a single Na adatom on Cu(111) / transition-state theory on r²SCAN+rVV10 (remark: this method missed its lab check on barriers; a barrier under about 0.01 eV isn't resolved; only a scale, as the barrier is under 3 kT) / single-path hopping rate in the most favorable direction at 25 °C: 7e+11 s⁻¹ / single-path hopping rate in the most favorable direction at 100 °C: 7.3e+11 s⁻¹ / single-path hopping rate in the most favorable direction at 250 °C: 7.7e+11 s⁻¹ / single-path hopping rate in the most favorable direction at 400 °C: 8e+11 s⁻¹
Cr_1 on Ru(0001) / transition-state theory on PBEsol with r²SCAN+rVV10's prefactor (remark: the same calculation in r2SCAN+rVV10 missed its lab check on barriers; the saddle is unconfirmed; functionals disagree on its spin) / single-path hopping rate in the most favorable direction at 25 °C: 93000 s⁻¹ / single-path hopping rate in the most favorable direction at 100 °C: 2.9e+06 s⁻¹ / single-path hopping rate in the most favorable direction at 250 °C: 1.5e+08 s⁻¹ / single-path hopping rate in the most favorable direction at 400 °C: 1.3e+09 s⁻¹
single Co adatom on the Mo(110) surface alloy with 25 at.% Ge in the outermost layer / transition-state theory on PBEsol with r²SCAN+rVV10's prefactor (remark: not checked against measurements; the added element's arrangement is assumed) / single-path hopping rate in the most favorable direction at 25 °C: 31 s⁻¹ / single-path hopping rate in the most favorable direction at 100 °C: 4900 s⁻¹ / single-path hopping rate in the most favorable direction at 250 °C: 1.6e+06 s⁻¹ / single-path hopping rate in the most favorable direction at 400 °C: 3.9e+07 s⁻¹
isolated W adatom on Rh(111) covered with 0.25 ML of N / transition-state theory on PBEsol (remark: not checked against measurements; the search for paths was incomplete; a lower route may have been missed; the added element's arrangement is assumed; the prefactor is assumed, and may be tenfold off) / single-path hopping rate in the most favorable direction at 25 °C: 1.2e-09 s⁻¹ / single-path hopping rate in the most favorable direction at 100 °C: 3.4e-05 s⁻¹ / single-path hopping rate in the most favorable direction at 250 °C: 4.6 s⁻¹ / single-path hopping rate in the most favorable direction at 400 °C: 3400 s⁻¹